crystal  space group  case  theory  remark  result
InGaZnO<sub>4</sub>  P2/m, monoclinic  (V<sub>Ga</sub>–Sn<sub>In</sub>) defect complex, Ga and Zn ordered in rows, charge -1, spin 1/2, on the In site with 6 O at a mean 2.19 Å, about C1 symmetry, nucleus: Zn with 4 O at 1.95 to 2.01 Å, 1.98 Å from the atom with the most spin  r2SCAN on HSE06 geometries  the isotropic part lacks core polarization  isotropic hyperfine coupling constant of ⁶⁷Zn -19.6 MHz; ⁶⁷Zn dipolar hyperfine coupling T (A∥ = a<sub>iso</sub> + 2T) -2.55 MHz
NH<sub>2</sub>-terminated α-cristobalite SiO<sub>2</sub>(101) (4.9 NH<sub>2</sub>/nm²)  -  band of the scissor of NH2 bonded to Hf and Si (mixed with the scissor of NH2 bonded to Si; 2 modes per cell) at the reacting site after the step N-H* + HfCl4 → N-HfCl3* + HCl, 1.6 nm² supercell  PBEsol  not checked against measurements; one of several forms of this termination; the product may have lower forms  IR intensity per cell with the field normal to the surface 18 km/mol